{"compound": "clean monoclinic WO3(001)", "system": "ordered monolayer of the carboxylic acid C7H6O2 (R-COOH → RCOO* + H*, R = phenyl, H* on a surface anion), 1.84 molecules per nm², 1 per cell", "method": "optB88-vdW on rev-vdW-DF2 geometries", "remark": "this kind of calculation missed its lab check; such changes were mostly too negative; protons moved, so the layer isn't quite the equation's product", "work function change upon coating (vacuum level shift, no band bending) [eV]": -1.78}
{"compound": "bare anatase TiO2(101)", "system": "ordered monolayer of the thiol C6H6S (R-SH → RS* + H*, R = phenyl, H* on a surface anion), 2.58 molecules per nm², 1 per cell", "method": "rev-vdW-DF2", "remark": "this kind of calculation missed its lab check; such changes were mostly too negative; protons moved, so the layer isn't quite the equation's product", "work function change upon coating (vacuum level shift, no band bending) [eV]": -1.09}
{"compound": "bare Cu2O(111)", "system": "ordered monolayer of the thiol C12H10S (R-SH → RS* + H*, R = biphenyl-4-yl, H* on a surface anion), 4.84 molecules per nm², 3 per cell", "method": "optB88-vdW on rev-vdW-DF2 geometries", "remark": "this kind of calculation missed its lab check; such changes were mostly too negative; a non-stoichiometric surface may be more stable; the molecules pull a cation off the surface, and may etch it", "work function change upon coating (vacuum level shift, no band bending) [eV]": -1.42}
{"compound": "α-quartz SiO2(0001) with 9.7 geminal silanols per nm²", "system": "ordered monolayer of the aminosilane C14H16F17NSi (O-H* + R-SiMe2(NMe2) → O-SiMe2R* + HNMe2, R = 1H,1H,2H,2H-perfluorodecyl), 3.25 molecules per nm², 2 per cell", "method": "optB88-vdW on rev-vdW-DF2 geometries", "remark": "this kind of calculation missed its lab check; such changes were mostly too negative", "work function change upon coating (vacuum level shift, no band bending) [eV]": 0.47}
{"compound": "bare Ru(0001) surface", "system": "ordered monolayer of the carboxylic acid C13H26O2 (R-COOH → RCOO* + ½ H2, R = dodecyl), 4.54 molecules per nm², 2 per cell", "method": "rev-vdW-DF2", "remark": "this kind of calculation missed its lab check; such changes were mostly too negative", "WF shift vs. uncoated substrate [eV]": -1.52}
{"compound": "β-Si3N4(0001) with surface densities of 6.0 nm⁻² for OH and 6.0 nm⁻² for NH", "system": "ordered monolayer of the silanetriol C12H12O3Si (O-H* + R-Si(OH)3 → O-Si(OH)2R* + H2O, R = biphenyl-4-yl), 4 molecules per nm², 2 per cell", "method": "BEEF-vdW on rev-vdW-DF2 geometries", "remark": "this kind of calculation missed its lab check; such changes were mostly too negative; the silanes aren't cross-linked", "work function change upon coating (vacuum level shift, no band bending) [eV]": -2.29}
{"compound": "bare Cu(100) surface", "system": "ordered monolayer of the carboxylic acid C9H18O2 (R-COOH → RCOO* + ½ H2, R = octyl), 4.51 molecules per nm², 2 per cell", "method": "r2SCAN+rVV10 on rev-vdW-DF2 geometries", "remark": "this kind of calculation missed its lab check; such changes were mostly too negative", "WF shift vs. uncoated substrate [eV]": -1.03}
{"compound": "clean monoclinic HfO2(001)", "system": "ordered monolayer of the carboxylic acid C13H26O2 (R-COOH → RCOO* + H*, R = dodecyl, H* on a surface anion), 2.53 molecules per nm², 2 per cell", "method": "BEEF-vdW on rev-vdW-DF2 geometries", "remark": "this kind of calculation missed its lab check; such changes were mostly too negative; includes a rearrangement of the surface", "work function change upon coating (vacuum level shift, no band bending) [eV]": -1.68}